First-principles data

HSE06 on r²SCAN geometries gives a Ga atom (bonded to 4 O and 1 H; to 4 O without the defect; 1.97 Å from the defect) at interstitial H (charge -1; as H on metal; nearest metals Ga at 1.7 Å, Ga at 2.0 Å, Zn at 2.9 Å, Ga at 2.9 Å and Ga at 3.4 Å) in low-density a-InGaZnO₄ model with ρ = 5.53 g·cm⁻³ (remark: such values missed their lab check; a learned potential made the glass; usually not the lowest form at this charge; includes a lasting rearrangement of the glass; the sign means little, as η is near 1) a quadrupole coupling C_Q of ⁷¹Ga of -17.9 MHz.